DFT results

1. ZrNiGa (P$\bar{6}$2m): TASK (remark: not checked against measurements; the lattice has imaginary phonons at 295 K in one or more functionals) G/A (ballistic) across (0001) 0.573 ×10¹⁵ S/m², G/A (ballistic) across (10$\bar{1}$0) 0.0760 ×10¹⁵ S/m², G/A (ballistic) across (11$\bar{2}$0) 0.0770 ×10¹⁵ S/m², G/A (ballistic) across (10$\bar{1}$1) 0.495 ×10¹⁵ S/m², ballistic conductance per area, mean over all planes 0.296 ×10¹⁵ S/m²
2. amorphous In-Ga-Zn oxide (In:Ga:Zn = 2:1:2), Ga atom (with a share of the trapped electrons; neighbours O at 1.86, 1.90, 1.91 and 1.99 Å; nearest metal In at 2.65 Å; 2.7 Å from the defect) at interstitial H (charge -1; as a hydroxyl; nearest metals Zn at 2.3 Å, In at 2.5 Å, Zn at 2.5 Å, In at 2.6 Å and Ga at 2.7 Å): LAK on r2SCAN geometries (remark: such values missed their lab check; a learned potential made the glass; it may ionize in a larger cell; metals trap two of the electrons, and in HSE06 such forms are almost never as stable as charge +1; includes a lasting rearrangement of the glass) gallium-71 quadrupolar coupling C_Q -8.6 MHz, quadrupolar asymmetry parameter η$_Q$ 0.82
3. gas-phase reaction YI2 → YI + I: a collision-limit estimate on PBE0-D3(BJ) (remark: not checked against measurements) upper limit of log10 k∞ (k∞ in s⁻¹) at 200 °C -24.6, upper limit of log10 k∞ (k∞ in s⁻¹) at 300 °C -17.7, upper limit of log10 k∞ (k∞ in s⁻¹) at 400 °C -12.9
4. β-Si$_3$N$_4$, Ag at an interstitial site ($\mathrm{Ag_{i}}$), net spin 0 μB at charge +1 and 1 μB at charge 0: DD-r2SCAN + one-dimensional multiphonon theory with HSE06 coupling (remark: from an extrapolated curve; other routes probably dominate; such values missed their lab check badly, and real capture can be far faster) direct multiphonon-emission cross section for conduction-band electron capture at 300 K, q = +1 1.3e-16 cm²
5. a regular In-O bond near the interface of amorphous SiO2 on amorphous InGaZnO4 (model 2), 0.4 Å into the amorphous SiO2 from interface 1, total charge 0, reaction: In-O + HF → In-F + H-O: r2SCAN meta-GGA (remark: one path at one site in one model; the bonds that change differ from those named; the end is hardly a minimum; not checked against measurements) ΔE$_{FS}$ vs. neutral site + HF(g) 1.04 eV
6. amorphous phase of In-Ga-Zn-O with 2:2:1 cation stoichiometry, In atom (with a share of the trapped electrons; neighbours O at 2.21, 2.21 and 2.26 Å; nearest metal In at 3.15 Å; 3.88 Å from the defect) at interstitial H (charge -1; as a hydroxyl; nearest metals In at 2.6 Å, In at 2.6 Å, In at 2.8 Å, Zn at 3.1 Å and In at 3.2 Å): LAK on r2SCAN geometries (remark: such values missed their lab check, which had only other elements; a learned potential made the glass; metals trap two of the electrons, and in HSE06 such forms are almost never as stable as charge +1; includes a lasting rearrangement of the glass; the sign means little, as η is near 1) ¹¹⁵In nuclear quadrupole coupling constant (C_Q) -238 MHz, quadrupolar asymmetry parameter η$_Q$ 0.85
7. interstitial Cu inside the layer in free-standing monolayer InSe: rev-vdW-DF2 (remark: depends on the cell's size; the same atoms are lower as another defect; its spin or shape changed in this method; not checked against measurements) neutral defect formation energy referenced to fcc Cu 1.46 eV
8. MoSi$_2$ (I4/mmm), freestanding 0.59-nm-thick (101)-oriented thin film, 6 atomic layers, both faces Si-terminated and cut 0.99 Å above the next Mo layer, with 7.4 Cl atoms/nm² adsorbed in an ordered layer on the top face: RPBE on rescaled r2SCAN geometries (remark: not checked against measurements; the adsorbed atoms are so close that they probably repel and overlap) E$_{ads}$ per Cl atom (vs. ½ Cl$_2$, negative = exothermic, ZPE excluded) -1.99 eV
9. gas-phase dissociative ionization e⁻ + SiCl3(NEt2) → SiCl3⁺ + NEt2 + 2 e⁻: B2GP-PLYP-D3(BJ)//ωB97X-D3(BJ) (remark: not checked against measurements) E$_{th}$ (thermochemical, 0 K) 12.01 eV
10. diamond cubic Si (Fd$\bar{3}$m), Sn–H defect pair ($\mathrm{Sn_{Si}}$–$\mathrm{H_{i}}$), net spin 1 μB at charge 0 and 0 μB at charge -1: HSE06 hybrid DFT (remark: one charge is never the lowest (negative U); such values missed their lab check) E$_{rel}$ (q = 0, from the q = -1 geometry) 0.10 eV, Huang-Rhys parameter for charge state 0, from the relaxed geometry of charge state -1 5.7, effective harmonic phonon energy of the q = 0 potential energy curve in the 0/-1 configuration coordinate diagram 18 meV, E$_{rel}$ (q = -1, from the q = 0 geometry) 0.12 eV, Huang-Rhys parameter for charge state -1, from the relaxed geometry of charge state 0 6.0, effective harmonic phonon energy of the q = -1 potential energy curve in the 0/-1 configuration coordinate diagram 19 meV
11. Ru(0001) with a quarter monolayer of atomic oxygen adsorbed at hcp hollows in a (2×2) arrangement, In atom (in CH3In; bonded to C, and to 3 Ru of the surface) of reacted InMe3 (split into CH3In (on Ru) and 2 × CH3 (on Ru)), coverage 0.99 per nm²: PBEsol ΔSCF on r2SCAN+rVV10 geometries (remark: not checked against measurements; other products may be lower) core-level In 3d5/2 binding-energy shift (relative to In bonded to 3 C in gaseous InMe3, after adding the adsorbate-free surface's work function) -1.21 eV
12. gas-phase ion-pair formation e⁻ + Mo(C2Me2)(CO)4 → Mo(C2Me2)(CO)3⁻ + CO⁺ + e⁻, C2Me2: 2-butyne: r2SCAN-D4//ωB97X-D3(BJ) (remark: not checked against measurements) E$_{th}$ (thermochemical, 0 K) 13.75 eV
13. AlH$_2$(Me-amd) adsorbed on the Rh(111) surface, Me-amd: N,N'-dimethylacetamidinate: rev-vdW-DF2 (remark: this method missed its lab check on binding energies; a bond is so stretched that an adsorbate may be little more than its pieces; some starts fell apart, so it may be short-lived) Gibbs adsorption energy within the harmonic approximation at 200 °C and 10 Pa -2.37 eV, Gibbs adsorption energy within the harmonic approximation at 300 °C and 10 Pa -2.12 eV, Gibbs adsorption energy within the harmonic approximation at 400 °C and 10 Pa -1.86 eV
14. gaseous Zn(CF3), name: (trifluoromethyl)zinc: ωB97X-D3(BJ) Zn partial atomic charge (Hirshfeld) 0.30 e, trifluoromethyl group charge (Hirshfeld) -0.30 e, Zn Hirshfeld spin population 0.76, Hirshfeld spin population on the CF3 ligand 0.24
15. clean Ru(0001) vs. amorphous HfO$_2$ with 6.7 OH/nm², initial uptake of tricarbonyl(trimethylenemethane)ruthenium after the inhibitor (dimethylamino)trimethylsilane (100 Pa; a layer with a one-molecule gap in each cell wherever it stays), precursor at 10 Pa: transition-state theory on optB88-vdW//r2SCAN+rVV10 (no better than guessing on published processes) (remark: r2SCAN+rVV10 missed its lab check on sticking probabilities; first steps on ideal surfaces, not a film's selectivity; one patch of a glass that a learned potential made; this approach missed its lab check on selectivity; uptake on HfO2 is rough; uptake on Ru(0001) may be too high) log10[uptake rate on Ru(0001) / uptake rate on HfO$_2$] at 150 °C 16.7, log10[uptake rate on Ru(0001) / uptake rate on HfO$_2$] at 250 °C 14.4
16. a 5-atom Mo cluster on monolayer MoSe2, unreacted with the surface: DFT (PBEsol) (remark: the same calculation in r2SCAN+rVV10 missed its lab check; the flat form isn't level) energy of the heaped or upright form less the flat-lying form -1.64 eV
17. interstitial H in amorphous In-Ga oxide (In:Ga = 1:1), mean over 5 sites with 3 In around the hydroxyl's O: HSE06 hybrid DFT (remark: a learned potential made the glass; not checked against measurements) lowest barrier for a single proton hop to another O in the +1 charge state 0.77 eV
18. zinc-blende AlAs (F-43m), C on Al's site, charge -1, no free-carrier scattering, 1e20 defects/cm³, 300 K, relaxation-time approximation: PBEsol (partly with r2SCAN force constants) + T-matrix and Boltzmann transport (remark: the same calculation in r2SCAN missed its lab check on dopants that give free carriers; the defect's scattering is probably a little low; from a small supercell, whose images affect the defect strongly) phonon frequency at 50% thermal conductivity accumulation 1.7 THz, phonon MFP at 50% thermal conductivity accumulation 190 nm
19. shorted metal-ferroelectric-metal structure of Pca2_1 Hf$_{0.5}$Zr$_{0.5}$O$_2$(111) with Ru(0001) as top and bottom electrodes, 6 cation planes thick, ordered alloy, hcp Ru strained to fit the film, abrupt single-domain model, polarization counted from cubic fluorite, with 1/2 O removed for each outermost cation at its top interface, polarized toward the top interface: r2SCAN+rVV10 (remark: not checked against measurements) shift in the top-electrode electron injection barrier, referenced to the stoichiometric interface -0.44 eV
20. a-SiO$_2$ (4.1 OH/nm²), H2O adsorbed on a full inhibitor layer of ethanol (bound by EtOH + OH* → C2H5O* + H2O; 3.4 per nm²), 1.45 nm² cell: transition-state theory on ωB97M-V//r2SCAN+rVV10 (remark: r2SCAN+rVV10 missed its lab check on layers' densities and losses; one patch of a glass that a learned potential made; the slab has a lower form) activation energy for molecular desorption from the Arrhenius equation at 250 °C 0.44 eV, log10 of the rate coefficient for molecular desorption in s⁻¹ at 150 °C 11.3, log10 of the rate coefficient for molecular desorption in s⁻¹ at 250 °C 12.3, log10 of the rate coefficient for molecular desorption in s⁻¹ at 350 °C 12.9
21. freestanding (101)-oriented ZrO$_2$ thin film 8 cation layers thick, cut from the ferroelectric orthorhombic Pca2_1 phase, polar axis c, with 1 × (O²⁻ added on the positive face and O²⁻ taken off on the negative face) per 37 Å² cell: r2SCAN+rVV10 (remark: not checked against measurements) mean Bader charge of the cations in cation layer 1 from the face the polarization points toward 2.58 e, mean Bader charge of the cations in cation layer 2 from the face the polarization points toward 2.65 e, mean Bader charge of the cations in cation layer 3 from the face the polarization points toward 2.68 e, mean Bader charge of the cations in cation layer 4 from the face the polarization points toward 2.68 e, mean Bader charge of the cations in cation layer 5 from the face the polarization points toward 2.67 e, mean Bader charge of the cations in cation layer 6 from the face the polarization points toward 2.67 e
22. polar orthorhombic (Pca21) HfO2 with Sr on 3.12% of the cation sites and compensating vacancies on 1.56% of the O sites, clamped to the polar phase's (111) plane at +2% biaxial strain, in its own lowest orientation, one quasi-random Hf31SrO63 cell: r2SCAN meta-GGA (remark: not checked against measurements) energy above the polar Pca2_1 film 0.0 meV per formula unit
23. diamond (C), Be–H defect pair ($\mathrm{Be_{C}}$–$\mathrm{H_{i}}$), charge -1, Cs symmetry, local vibrational mode: the 3rd highest of 3: r2SCAN meta-GGA kinetic energy distribution (KED) fraction for the Be atom in the defect 0.41, higher of the kinetic energy distribution (KED) fractions for the 2 carbon atoms 1.58 Å from the defect's beryllium 0.19, mode KE fraction on one C at 1.58 Å from defect Be (lower of 2 values) 0.19, kinetic energy distribution (KED) fraction for the H atom in the defect 0.06, angle between ⟨110⟩ and the displacement of the defect Be atom 1 degrees
24. W (Im$\bar{3}$m), freestanding 0.67-nm-thick (110)-oriented thin film, 3 atomic layers, with 7 O atoms/nm² adsorbed in an ordered layer on the top face, 300 K, current along [1-1-1]: RPBE on rescaled r2SCAN geometries (remark: not checked against measurements) width-normalised ballistic conductance for a chemical potential shift of -0.2 eV 8.24 G₀/nm, width-normalised ballistic conductance for a chemical potential shift of -0.1 eV 7.94 G₀/nm, width-normalised ballistic conductance for a chemical potential shift of +0.1 eV 8.49 G₀/nm, width-normalised ballistic conductance for a chemical potential shift of +0.2 eV 8.96 G₀/nm
25. wurtzite-structure AlN containing 8.33 at.% magnesium and 8.33 at.% tin relative to total cations, stress-free, one quasi-random Al40Mg4Sn4N48 cell: r2SCAN meta-GGA (remark: the same calculation in r2SCAN+rVV10 missed its lab check) ion-clamped dielectric constant perpendicular to c 4.43, high-frequency dielectric constant parallel to the c axis 4.66
26. a-Al$_2$O$_3$ (7.2 OH/nm²), reaction O-H* + HfCp2Me2 → O-Hf(C5H5)Me2* + CpH (HfCp2Me2 = bis(cyclopentadienyl)dimethylhafnium), 1.11 nm² cell: r2SCAN+rVV10 (remark: not checked against measurements; one patch of a glass that a learned potential made; the slab has a lower form) energy of the adsorbed products relative to the separated reactants -1.19 eV, reaction energy to the fully separated products, referenced to the separated reactants -0.46 eV, reaction energy from the separated reactants to the separated products, with the surface annealed -0.63 eV, desorption energy of the gaseous by-product 0.73 eV
27. amorphous phase of In-Ga-Zn-O with 10:1:1 cation stoichiometry, O atom (bonded to 3 In; 2.92 Å from the defect) at an O vacancy (charge +2; the missing O was bonded to 4 In; nearest metals In at 2.1 Å, In at 2.4 Å, In at 2.6 Å, In at 2.6 Å and Zn at 3.4 Å): r2SCAN meta-GGA (remark: not checked against measurements; a learned potential made the glass; without the cell's charged background, about 0.2 eV higher per unit of positive charge; with the core hole its sign may differ) initial-state chemical shift of the O 1s binding energy from its mean in the defect-free film -0.33 eV, initial-state chemical shift of the O 1s XPS binding energy from the same atom's defect-free value 0.29 eV
28. diffusion of the Ti self-interstitial along the (131) twin boundary in C54 TiSi2, with a the shortest axis and c the longest: DFT (PBEsol) (remark: not checked against measurements; a path might leave an antisite behind; may depend on the cell's width) E$_a$ for in-plane migration perpendicular to [10$\bar{1}$] 1.95 eV, lowest-direction migration energy relative to bulk 0.53 eV, migration barrier in the easiest direction minus the bulk's, plus the segregation energy -0.62 eV
29. wz-AlN with a cation-site In concentration of 8.33%, (0001) film at -1% biaxial strain, one quasi-random Al44In4N48 cell, single domain: DFT (PBEsol) (remark: the same calculation in r2SCAN+rVV10 missed its lab check) d$_{33}$,f along the film normal 3.54 pm/V
30. formation of the BH$_2$⁺/NCO⁻ ion pair in electron collisions with free BH$_2$(NCO) molecules: r2SCAN-D4//ωB97X-D3(BJ) (remark: not checked against measurements) E$_{th}$ (thermochemical, 0 K) 10.92 eV
31. Y/F co-substituted polar orthorhombic ZrO$_2$, Y at 3.12% of the cation sublattice and F at 1.56% of the anion sublattice, stress-free, one quasi-random Zr31YO63F cell: r2SCAN meta-GGA (remark: not checked against measurements) Hill bulk modulus, B$_H$ 203 GPa, G$_{VRH}$ 104 GPa
32. the gas-phase dissociative electron attachment e⁻ + MoCp2Cl → MoCp2⁻ + Cl: ωB97M-V//ωB97X-D3(BJ) (remark: not checked against measurements) E$_{th}$ (thermochemical, 0 K) 3.04 eV